Simulation summary

With PET-OMat-S+D3(BJ) (machine-learned potential), we obtain for a 2D sheet of Sn3SSe5 [R3, rhombohedral] (1-layer slab) an energy of cleavage of 0.36 J/m2.